compound, symmetry, system, functional, remark, result
As1 Ni3 Si5, #44, -, r2SCAN, -, magnetic moment per atom 0.0 μ_B/atom
Ba3 Mo2 O9, #194, -, r2SCAN, -, crystallographic density Dx 6.05 g/cm³; decomposition energy (negative if stable) 14 meV/atom; cohesive energy 5.85 eV/atom
ZrCu5, F-43m, (110) surface, r²SCAN+rVV10, -, electron work function 4.5 eV
−1%-strained surface terminated by HS–Si–NH–Si(O)–PH2 dimers, -, -, PBE, -, strain and steric energy 1.23 eV per dimer
K3V5O14, P31m, -, HSE06, -, calculated Eg (direct) 3.61 eV
Li3 O5 Tc1, #2, -, HSE06, -, calculated bandgap 2.9 eV
"ZnTe doped to 10^20.7 atoms/cm³ with copper and to 10^20.53 atoms/cm³ with indium (grown at 1000 °C, anion share 1)", -, -, HSE (33% exchange) defect energies with mass action, -, log₁₀ of the free-hole density nh in cm⁻³ 20.00; log₁₀(compensating charge density/cm⁻³) 20.13; log₁₀(solubility/cm⁻³) 20.81; dopant supersaturation -0.0578 eV
C15 SrRh2, -, -, r2SCAN, -, magnetic moment per atom 0.2 μ_B/atom
Cu1 La1 Pb1, #186, (10-12)-oriented surface, RPBE, -, N adsorption energy (RPBE) -1.33 eV
LaYAl2O6, Pmn21, -, DD-r²SCANH with spin-orbit coupling, -, calculated bandgap 7.3 eV
H2N-Si-O-Si(O)-OH dimer structure at a strain of −0.5%, -, -, PBE, -, strain and steric energy 0.34 eV per dimer; ionisation energy 4.05 eV
YH, P42/mmc, (111) surface, r²SCAN+rVV10, -, electron work function 2.9 eV
"ZnTe, doped with 10^17.4 cm⁻³ As, grown at 920 °C with anion share 0.65", -, -, VASP (PBEsol with hybrid band edges), "in holes, at the solubility limit", log10 of the doping limit in cm⁻³ 18.72
N4 Sc3 Ta1, #221, -, r2SCAN, -, cell volume per atom 11 Å³/atom
CuAlTe2 (copper aluminum ditelluride), #26, -, r²SCAN+D4, -, cell volume per atom 27 Å³/atom
B1 F6 Tl1, #4, "gap: HSE06, wavelength: 589, thickness: 500", "r²SCAN with spin-orbit coupling, by independent particles and with the shift to HSE06's gap, at long wavelengths", -, zero-frequency IPA refractive index n(0) including spin–orbit interaction 1.56; independent-particle birefringence in the long-wavelength limit including SOC 0.062